Calculated properties

hybrid DFT (HSE06) predicts that Te on O's site in alpha-Al2O3 (R-3c) (net spin 1 μB at charge -1 and 0 μB at charge -2) (remark: one charge is never the lowest (negative U)) has a mass-weighted structural difference ΔQ = (Σ m_i ΔR_i²)^½ between charge states -1 and -2 of 1.78 amu^½ Å and a max. atomic displacement, -1/-2 of 0.17 Å.
hybrid DFT (HSE06) predicts that an In vacancy near the interface of Al2O3 on As-terminated In0.5Ga0.5As(001) (2.3 Å into the In0.5Ga0.5As from interface 2, the lower As-terminated (001) face of In0.5Ga0.5As against Al2O3, at a site bonded to 4 As) (remark: one site in one model; one charge is only metastable; the defect moves or rebonds away from this site; includes a wider rearrangement of the stack; this method missed its lab check; includes rebonding) has a mass-weighted atomic displacement on charge capture or emission, ΔQ (+1/-2) of 26.9 amu^½ Å.
hybrid DFT (HSE06) predicts that substitutional N on the O site in hafnium orthosilicate (HfSiO4) (I4_1/amd, #141) (M_tot = 1 μ_B at q = +4, M_tot = 2 μ_B at q = +3) (remark: it has rearranged away from the named sites; the same atoms are lower as another defect; one charge is never the lowest (negative U); the spin is unsure) has a mass-weighted structural difference ΔQ = (Σ m_i ΔR_i²)^½ between charge states +4 and +3 of 10.05 amu^½ Å and a max. atomic displacement, +4/+3 of 1.21 Å.
HISS predicts that the vacancy–Si complex (Va_O–Si_Hf) in baddeleyite-type hafnia (on O bonded to 3 Hf at 2.08 Å on average, magnetization 1 μB per cell at charge +1 and 0 μB per cell at charge 0, not the lowest-energy form at charge 0) (remark: one charge is never the lowest (negative U)) has a mass-weighted structural difference ΔQ = (Σ m_i ΔR_i²)^½ between charge states +1 and 0 of 3.75 amu^½ Å and a max. atomic displacement, +1/0 of 0.21 Å.
HISS gives the H–Mg complex (H_i–Mg_Si) in 4H-silicon carbide (Si_k site, net magnetic moment 1 μB when the charge is 0 and 0 μB when it is -1) a mass-weighted structural difference ΔQ = (Σ m_i ΔR_i²)^½ between charge states 0 and -1 of 0.90 amu^½ Å and a max. atomic displacement, 0/-1 of 0.08 Å.
hybrid DFT (HSE06) gives the H–Sc complex (H_i–Sc_Al) in w-aluminum nitride (spin-polarized, total moment 0 μB at charge state +1 and 1 μB at charge state 0, not the lowest-energy structure but a metastable one at charge state 0) (remark: one charge is never the lowest (negative U)) a mass-weighted structural difference ΔQ = (Σ m_i ΔR_i²)^½ between charge states +1 and 0 of 1.73 amu^½ Å and a max. atomic displacement, +1/0 of 0.18 Å.